Calculated properties

r2SCAN+rVV10 shifted to the HSE06 gap predicts that Ba5P8 (No. 12) has a calculated onset above band gap of 0.21 eV, an onset of direct absorption at 10 per μm of 1.93 eV, a direct absorption at 589 nm of 21 per μm and an efficiency of an ideal solar cell 0.5 μm thick by direct absorption of 24.7 %. r2SCAN+rVV10 shifted to the HSE06 gap predicts that La3NSe3 (Pnma) has a calculated onset above band gap of 0.57 eV, an onset of direct absorption at 10 per μm of 2.99 eV, a direct absorption at 589 nm of 0.040 per μm and an efficiency of an ideal solar cell 0.5 μm thick by direct absorption of 11.2 %. r2SCAN+rVV10 shifted to the HSE06 gap predicts that C24H26N4O6S2 (No. 2) has a calculated onset above band gap of 0.07 eV, an onset of direct absorption at 10 per μm of 2.68 eV, a direct absorption at 589 nm of 0.00 per μm and an efficiency of an ideal solar cell 0.5 μm thick by direct absorption of 8.5 %. r2SCAN+rVV10 shifted to the HSE06 gap gives Rb2TbErTe4 (No. 10) (remark: 4f levels left out) a calculated onset above band gap of 0.93 eV, an onset of direct absorption at 10 per μm of 2.94 eV, a direct absorption at 589 nm of 0.019 per μm and an efficiency of an ideal solar cell 0.5 μm thick by direct absorption of 4.9 %. r2SCAN+rVV10 shifted to the HSE06 gap predicts that Cs4OI2 (No. 139) has a calculated onset above band gap of 1.45 eV, an onset of direct absorption at 10 per μm of 5.74 eV, a direct absorption at 589 nm of 0.056 per μm and an efficiency of an ideal solar cell 0.5 μm thick by direct absorption of 3.5 %. r2SCAN+rVV10 shifted to the HSE06 gap predicts that K6WP4 (No. 186) has a calculated onset above band gap of 0.17 eV, an onset of direct absorption at 10 per μm of 2.27 eV, a direct absorption at 589 nm of 7.2 per μm and an efficiency of an ideal solar cell 0.5 μm thick by direct absorption of 24.4 %. r2SCAN shifted to the HSE06 gap predicts that BaHgOsO6 (C2) has a calculated onset above band gap of 0.07 eV, an onset of direct absorption at 10 per μm of 2.49 eV, a direct absorption at 589 nm of 0.00 per μm and an efficiency of an ideal solar cell 0.5 μm thick by direct absorption of 12.7 %. r2SCAN+U shifted to the HSE06 gap gives Fe2Ti3P6O24Te (P1) a calculated onset above band gap of 0.01 eV, an onset of direct absorption at 10 per μm of 1.84 eV, a direct absorption at 589 nm of 0.016 per μm and an efficiency of an ideal solar cell 0.5 μm thick by direct absorption of 12.0 %. r2SCAN shifted to the HSE06 gap gives Rb2HgF5 (C2/c) a calculated onset above band gap of 0.05 eV, an onset of direct absorption at 10 per μm of 3.79 eV, a direct absorption at 589 nm of 0.36 per μm and an efficiency of an ideal solar cell 0.5 μm thick by direct absorption of 16.0 %. r2SCAN shifted to the HSE06 gap predicts that K4RuO4 (I4/m) has a calculated onset above band gap of 0.01 eV, an onset of direct absorption at 10 per μm of 3.19 eV, a direct absorption at 589 nm of 0.00 per μm and an efficiency of an ideal solar cell 0.5 μm thick by direct absorption of 5.8 %. r2SCAN shifted to the HSE06 gap predicts that Ba6W2ON6 (No. 148) has a calculated onset above band gap of 0.22 eV, an onset of direct absorption at 10 per μm of 1.89 eV, a direct absorption at 589 nm of 8.7 per μm and an efficiency of an ideal solar cell 0.5 μm thick by direct absorption of 19.4 %. r2SCAN+rVV10 shifted to the HSE06 gap predicts that C34H30N4O12 (No. 2) has a calculated onset above band gap of 0.08 eV, an onset of direct absorption at 10 per μm of 2.85 eV, a direct absorption at 589 nm of 0.00 per μm and an efficiency of an ideal solar cell 0.5 μm thick by direct absorption of 11.1 %.